[r2SCAN molecular dynamics] fluorinated m-HfO2(-111) slab with F coverage of 18.3 nm⁻², one impact of a neutral 5 eV Cl atom, incident along the surface normal, aim point 0.1 Å from the topmost Hf, trajectory 0.54 Å from F (1.8 Å above the top) and 0.10 Å from a top Hf, T = 0 K, depth measured down from the topmost host atom (negative above) (remark: the total energy wasn't well conserved; one trajectory, not a mean): increase in potential energy at t = 104.8 fs = 3.30 eV, increase in potential energy at t = 140.8 fs = 2.85 eV, increase in potential energy at t = 249.6 fs = 2.15 eV, increase in potential energy at t = 363.6 fs = 1.84 eV, increase in potential energy at t = 441.6 fs = 1.41 eV, increase in potential energy at t = 567.6 fs = 1.25 eV
[r2SCAN on r2SCAN+rVV10 geometries] hydroxylated α-cristobalite SiO2(101) (single silanols, 4.9 OH/nm²), surface O atom (bonded to H and Si, and to Al of the adsorbate; 0.1 Å below the adsorbate-free surface's top heavy atom) beside the adsorbed product of the step O-AlEt2* → O-AlHEt* + CH2=CH2 (earlier: AlEt3 monomer binds at O-H and loses Et as C2H6), adsorption density 0.61 nm⁻² (remark: the product may have lower forms): initial-state Bader charge of O (no core hole) = -1.52 e, O Bader charge (core-hole state, incl. hole charge) = -0.92 e